First-principles data

Within PBEsol, polar orthorhombic (Pca21) HfO$_{2}$ with Si on 3.12% of the cation sites and Sn on 3.12% of the cation sites (stress-free, one quasi-random Hf30SiSnO64 cell, uniform polarization reversal with the polar and spacer layers swapping roles) (remark: not checked against measurements) is found to have an energy of the reversed state relative to the start, with the dopants left in place of 1.6 meV per formula unit and a spontaneous polarization (half the charge switched along c) of 48.1 μC/cm².